{"compound": "zincblende SiC", "system": "strontium substituting for carbon, defect charge +4, carrier-phonon scattering not included", "method": "r²SCAN + T-matrix and Boltzmann transport", "remark": "this method missed its lab check on dopants that give free carriers; the defect's scattering is probably a little low; rough, as an atom is too loosely held to be harmonic", "threshold defect concentration (lowering the lattice thermal conductivity at 300 K by 10%) [cm⁻³]": 2.4e+18, "threshold defect concentration (lowering the lattice thermal conductivity at 300 K by 50%) [cm⁻³]": 3.8e+19}
{"compound": "bare TiN(100)", "system": "reaction RuO4 → RuO3* + O* at a full inhibitor layer of butylamine (bound by BuNH2 → C4H10N* + ½ H2; 5.6 per nm²), 1.78 nm² cell", "method": "rev-vdW-DF2//r²SCAN+rVV10", "remark": "not checked against measurements; its electronic state is in doubt; other bonds change too; the inhibitors move aside, over an unknown barrier", "reaction energy (from the separated reactants to the adsorbed products) [eV]": -4.52}
{"compound": "MoOCl* → MoO* + Cl* on the Si-terminated tetragonal MoSi₂(112) surface", "method": "harmonic transition-state theory on r²SCAN+rVV10//rev-vdW-DF2", "remark": "the same calculation in rev-vdW-DF2 missed its lab check on barriers", "log10 of the forward rate constant in s⁻¹ (200 °C)": 3.5, "log10 of the forward rate constant in s⁻¹ (300 °C)": 5.1, "log10 of the forward rate constant in s⁻¹ (400 °C)": 6.2, "log10 of the backward rate constant in s⁻¹ (300 °C, per site at unit coverages)": 6.5}
{"compound": "amorphous In-Ga-Zn oxide (In:Ga:Zn = 1:1:2)", "system": "Zn atom (bonded to 4 O; 3.56 Å from the defect) at an O vacancy holding one H (charge -1; as H on metal; the missing O was bonded to 2 Ga and 1 Zn; nearest metals Ga at 1.6 Å, Zn at 2.0 Å, In at 3.0 Å, Zn at 3.2 Å and Zn at 3.4 Å)", "method": "r2SCAN meta-GGA", "remark": "such values missed their lab check; a learned potential made the glass; it may ionize in a larger cell; metals trap two of the electrons, and in HSE06 such forms are almost never as stable as charge +1; includes a lasting rearrangement of the glass", "quadrupole coupling C_Q of ⁶⁷Zn [MHz]": -12.6, "field-gradient asymmetry η": 0.78}
{"compound": "a-InGaZnO₄ (low density, 4.75 g/cc)", "system": "O atom (neighbours Ga at 1.82 Å (which has 4 O), Zn at 1.95 Å (4 O), In at 2.08 Å (5 O)), quenched, defect-free, sample ID 4, 1 eV broadening applied, energy calibrant: measured ZnO peak", "method": "r²SCAN with half a core hole", "remark": "not checked against measurements; a learned potential made the glass", "peak cross-section of the O K-edge absorption (1st of 4 peaks) [Mb]": 1.02, "peak cross-section of the O K-edge absorption (2nd of 4 peaks) [Mb]": 0.90, "peak cross-section of the O K-edge absorption (3rd of 4 peaks) [Mb]": 0.88, "peak cross-section of the O K-edge absorption (4th of 4 peaks) [Mb]": 0.73}
{"compound": "Mo(110), with half a layer of O in threefold hollows (2×1)", "system": "C atom (bonded to O and Ru, and to 3 Mo of the surface) of intact adsorbed tricarbonyl(1,3-cyclohexadiene)ruthenium, coverage 0.89 per nm²", "method": "PBEsol ΔSCF on r²SCAN+rVV10 geometries", "remark": "not checked against measurements; at best metastable, as a reacted form is lower", "core-level C 1s binding-energy shift (relative to C bonded to O and Ru in gaseous Ru(chd)(CO)3, after adding the adsorbate-free surface's work function) [eV]": -2.86}
{"compound": "Cu", "space_group": "#225", "system": "impurity-diffusion jump of one zinc atom into a neighboring copper vacancy, d = 2.53 Å, Δ(x, y, z) = (0, 0.5, 0.5) in fractional coordinates", "method": "PBEsol + a wind-force scattering model", "remark": "the same calculation in r2SCAN missed its lab check", "electron-wind coefficient K, the wind's effective charge times the resistivity (negative if pushed along the electron flow) (current along the jump) [μΩ cm]": -63}
{"compound": "HF-adsorbed α-quartz SiO₂(0001) (1.4 molecules/nm², initially bare with Si–O–Si termination)", "system": "periodic surface cell, 1.44 nm² in area", "method": "HSE06//r²SCAN+rVV10", "remark": "a rebuilt layer, which a real surface needn't reach", "shift of the vacuum level from the unmodified surface (against the potential deep in the slab) [eV]": -0.03}
{"compound": "the gas-phase reaction InI2 → InI + I", "method": "a collision-limit estimate on CCSD(T)//PBE0-D3(BJ)", "remark": "not checked against measurements", "log10 of an upper bound on the high-pressure rate constant in s⁻¹ (200 °C)": 5.5, "log10 of an upper bound on the high-pressure rate constant in s⁻¹ (300 °C)": 7.2, "log10 of an upper bound on the high-pressure rate constant in s⁻¹ (400 °C)": 8.3}
{"compound": "single gas-phase pair of neutral F and Sb atoms", "system": "classical trajectories on the repulsive branch of the lowest potential curve found, Sb impinging on stationary F, laboratory impact energy", "method": "scalar-relativistic r²SCAN", "remark": "not checked against measurements", "nuclear stopping cross section (at 741 eV) [eV Å²]": 561, "nuclear stopping cross section (at 2223 eV) [eV Å²]": 1020, "nuclear stopping cross section (at 7409 eV) [eV Å²]": 1660, "nuclear stopping cross section (at 22227 eV) [eV Å²]": 2310}
{"compound": "a-In–Ga–Zn–O with cation ratio In:Ga:Zn = 5:1:3", "system": "O atom (neighbours Zn at 1.94 Å (which has 4 O), In at 2.16 Å (6 O), In at 2.17 Å (6 O), In at 2.23 Å (6 O)), quenched, defect-free, sample ID 4, 1 eV broadening applied, energy calibrant: measured ZnO peak", "method": "r²SCAN with a full core hole", "remark": "not checked against measurements; a learned potential made the glass", "peak cross-section of the O K-edge absorption (1st of 2 peaks) [Mb]": 1.24, "peak cross-section of the O K-edge absorption (2nd of 2 peaks) [Mb]": 1.03}
{"compound": "the 180° domain wall on (10-10) in R3c LiTaO3", "system": "the X wall, at -3% biaxial strain across the polar axis", "method": "HSE06 on r²SCAN+rVV10 geometries", "remark": "not checked against measurements", "calculated band gap (of a single domain, on the supercell's k-mesh) [eV]": 5.51, "calculated band gap (with the walls, on the supercell's k-mesh) [eV]": 5.07, "valence band edge relative to a single domain's [eV]": 0.06, "conduction band edge relative to a single domain's [eV]": -0.38}
{"compound": "reaction Ru(C2H5)Cp(CO)2* → RuCp(CO)2* + C2H5* on Ru(0001) precovered with 7.5 NH per nm²", "system": "slab area 1.59 × 10⁻¹⁴ cm² per cell", "method": "harmonic transition-state theory on optB88-vdW//rev-vdW-DF2", "remark": "the same calculation in rev-vdW-DF2 missed its lab check on clean surfaces' barriers; may be too fast, as any rise to the separated fragments isn't counted", "log10 of the forward rate constant in s⁻¹ (200 °C)": 3.0, "log10 of the forward rate constant in s⁻¹ (300 °C)": 4.7, "log10 of the forward rate constant in s⁻¹ (400 °C)": 5.9, "log10 of the reaction probability per collision from the gas (300 °C, if the layer doesn't block it)": -0.1}
{"compound": "CHCC* → CH* + C2* step on the Si-terminated IrSi(011) surface, indexed with b < a < c", "method": "harmonic transition-state theory on r²SCAN+rVV10//rev-vdW-DF2", "remark": "the same calculation in rev-vdW-DF2 missed its lab check on barriers", "log10 of the forward rate constant in s⁻¹ (200 °C)": -3.7, "log10 of the forward rate constant in s⁻¹ (300 °C)": -0.8, "log10 of the forward rate constant in s⁻¹ (400 °C)": 1.2, "log10 of the backward rate constant in s⁻¹ (300 °C, per site at unit coverages)": 7.9}
{"compound": "elementary step CNH₂* → NH₂* + C* on NbSi₂(101̄2) with Si termination", "method": "harmonic transition-state theory on RPBE//rev-vdW-DF2", "remark": "the surface itself rearranges", "log10 of the forward rate constant in s⁻¹ (200 °C)": 2.8, "log10 of the forward rate constant in s⁻¹ (300 °C)": 4.6, "log10 of the forward rate constant in s⁻¹ (400 °C)": 5.9}
{"compound": "an isolated pair of neutral Mg and Sn atoms", "system": "lowest electronic state found, spin-unrestricted", "method": "scalar-relativistic PBE0", "remark": "unlike r2SCAN's", "net number of unpaired spins (0.9 Å apart)": 0.00}